NaCaBi2 (P4/mmm), (311) surface / r2SCAN meta-GGA / work function: 2.9 eV
Ti3V2Ge3 (P63/mcm), (10-11) surface / r2SCAN meta-GGA / work function: 3.8 eV
CoSn(10-10) slab (P6₃/mmc) / r2SCAN meta-GGA / work function: 4.4 eV
La₃Pt₄Zn₇(123) slab (Immm) / r2SCAN meta-GGA / work function: 3.5 eV
Nb₅C₂(31-1) slab (C2/c) / r2SCAN meta-GGA / work function: 3.2 eV
NiRhP(101) slab (P4/nmm), ISPIN = 1 / r2SCAN meta-GGA / work function: 4.7 eV
Sc₂Pt₃Si₅(101) slab (Ibam) / r2SCAN meta-GGA / work function: 4.4 eV
MnAl₅(11-20) slab (R-3c) / r2SCAN meta-GGA / work function: 4.2 eV
Hf₅ZrN₃(310) slab (C2/m) / r2SCAN meta-GGA / work function: 3.3 eV
Fe₄CoIn₂(0001) slab (R-3m) / r2SCAN meta-GGA / work function: 4.3 eV
Nd₄SmN₄(001) slab (C2/m) / r2SCAN meta-GGA / work function: 2.5 eV
fcc yttrium dihydride(111) slab / r2SCAN+rVV10 / work function: 2.9 eV
Nb₂Be₃Al(11-20) slab (P6₃/mmc) / r2SCAN meta-GGA / work function: 4.6 eV
ScIr₃B(110) slab (Pm-3m) / r2SCAN+rVV10 / work function: 4.7 eV
Zr₅Ge₄(210) slab (P4₁2₁2) / r2SCAN meta-GGA / work function: 3.8 eV
ZrCoNi(211) slab (Imma) / r2SCAN meta-GGA / work function: 4.0 eV